{"formula": "CaZnP", "sg": "C2/m", "case": "(110) surface, 3.7 Å film", "xc": "BEEF-vdW", "electron affinity [eV]": 3.6}
{"formula": "CsCaSbBr6", "sg": "#149", "case": "(11-20) slab, thickness t = 3.7 Å", "xc": "HSE", "electron affinity [eV]": 3.8}
{"formula": "GaAlAsSb", "sg": "#160", "case": "(11-20) slab, thickness t = 10.4 Å", "xc": "r2SCAN+D4", "electron affinity [eV]": 4.2}
{"formula": "LaIrCoO6", "sg": "#149", "case": "(11-20) slab, thickness t = 5.0 Å", "xc": "GGA-PBEsol", "remark": "doubtful", "electron affinity [eV]": 5.3}
{"formula": "thorium nitride iodide (ThNI)", "sg": "#129", "case": "atomically thin sheet, 3 layers thick", "xc": "rVV10", "electron affinity [eV]": 3.4}
{"formula": "MgAgCl3", "sg": "P-31m", "case": "(10-10) surface, 11.4 Å film", "xc": "HSE", "electron affinity [eV]": 3.7}
{"formula": "LiZnCl3", "sg": "#36", "case": "atomically thin sheet, layer count 1", "xc": "HSE03", "electron affinity [eV]": 2.6}
{"formula": "cadmium iodide (CdI2)", "case": "substitutional Br impurity at the I site (BrI) in a sheet, site fraction 1/24", "xc": "GGA-PBEsol", "electron affinity [eV]": 3.9}